DFT results

DFT (PBE) gives a (110) slab of CuRu₂Ti (P4/mmm) (film 8.7 angstroms in thickness) a density of states within about 0.2 eV of the Fermi energy of 1.137 states/eV per atom.

LDA (VWN) gives a (010) slab of NbSi₂Ti (Immm) (film 9.1 angstroms in thickness) a density of states within about 0.2 eV of the Fermi energy of 0.630 states/eV per atom.

DFT (PBEsol) gives a (110) slab of HgRu₂Si (P4/mmm) (film 6.2 angstroms in thickness) a density of states within about 0.2 eV of the Fermi energy of 1.080 states/eV per atom.

DFT (PBEsol) gives a (100) slab of AsCoMn (Pmm2) (film 12.4 angstroms in thickness) a density of states within about 0.2 eV of the Fermi energy of 0.823 states/eV per atom, a spin polarisation in the vicinity of the Fermi level of -15.60 % and a maximum atom-resolved spin moment of 3.377 μ_B.

DFT (PBE) predicts that a (110) slab of MoNiSi (F4̄3m) (film 4.0 angstroms in thickness) (remark: doubtful) has a density of states within about 0.2 eV of the Fermi energy of 0.712 states/eV per atom and a maximum atom-resolved spin moment of 0.000 μ_B.

DFT (PBE) gives As₂CaCoFe (I4̄m2) a density of states within about 0.2 eV of the Fermi energy of 0.532 states/eV per atom.

DFT (PBE) gives a (101̄0) slab of anti-NiAs-type NNb (film 5.2 angstroms in thickness) a density of states within about 0.2 eV of the Fermi energy of 0.798 states/eV per atom.

DFT-LDA gives N₃Sc₂Y (P3̄m1) a density of states within about 0.2 eV of the Fermi energy of 0.032 states/eV per atom.